When Zr₃CoBa₂F₂₀ in P1 is calculated with r2SCAN, the volume per atom is 14.9 Å³ per atom.
We ran a search for surface states (r2SCAN) on Ga₂MgGeN₄ in Pmn2₁ (face: (1 0 0)) and found that its calculated combined extension of occupied and unoccupied surface states into the gap is 0.43 eV, its calculated in-gap extent of occupied surface states above the bulk VBM is 0.23 eV and its calculated in-gap extent of unoccupied surface states below the bulk CBM is 0.20 eV.
When Ir₇U₄Ge₆ in Im3̄m is calculated with r2SCAN, the enthalpy of formation is -0.69 eV atom⁻¹.
When AlNaTe₂ in I4/mcm is calculated with HISS, the calculated HISS band gap is 2.35 eV and the calculated HISS minimum direct gap minus fundamental gap is 0.01 eV.
We ran r2SCAN on an interstitial O atom (Oᵢ) in Al₅Pd₆ in Immm (remark: with the framework broken) and found that its E_b of one added O atom is 2.87 eV.
We ran r2SCAN+rVV10 on In₂Cd₃Se₆(112̄3) in R3 and found that its E_surf is 0.52 J/m^2.
When an interstitial N atom (Nᵢ) in Cd₄Se₃S in Pmn2₁ is calculated with r2SCAN, against HSE06's band edges, the donor ionisation energy (E_C − E_D) is 0.56 eV and the deepest defect energy level (above the VBM or below the CBM, whichever is closer) is 0.56 eV.
When Ti₂PbBaO₆ in Pmm2 is calculated with HSE06, the magnetic moment is 0.00 μB/atom.
When TlPd₁₅Th₄ in P4/mmm is calculated with r2SCAN, the enthalpy of formation is -0.83 eV atom⁻¹.
When ThBa₂O₄(0 0 1) in Pbca is calculated with r2SCAN, the ionization potential (IP) is 3.56 eV.
We ran DD-r2SCANH with spin-orbit coupling on cubic perovskite PaRbO₃ and found that its calculated bandgap is 5.15 eV.
We ran r2SCAN on Sc₃BO₆(1 1 0) in Pnma and found that its E_surf is 1.44 J/m^2.